substitutional Al on the Co site at the CSL interface of B20-type CoSi(001) against O-terminated α-quartz SiO2(0001), solute in place of Co, 1.7 Å away from the interface plane, areal density one solute per 1.54 nm², 8:7 cell matching, rotation angle 0°, SiO2 in-plane strains of 2.9% and 1.8% by DFT-r2SCAN (remark: not checked against measurements; an idealized interface, with no sites tried inside the SiO2; the partner has distorted; the host has moments that may be an artifact; the interface was relaxed in a higher electronic state) → E_seg relative to a substitutional site in bulk CoSi (negative if bound) -2.44 eV
Cl substituting for Co at the coincidence interface of B20 CoSi(001) with N-terminated TiN(111), substituting on the most compressed Co site, one solute atom per 1.15 nm², matched at 6:15 surface cells, rotated by 0°, TiN strained by 1.5% and -2.4% by DFT-r2SCAN (remark: not checked against measurements; an idealized interface, with no sites tried inside the TiN; may not be fully relaxed; the host has moments that may be an artifact; the interface was relaxed in a higher electronic state; the solute relaxes over 1 Å off that site) → E_seg relative to a substitutional site in bulk CoSi (negative if bound) -4.38 eV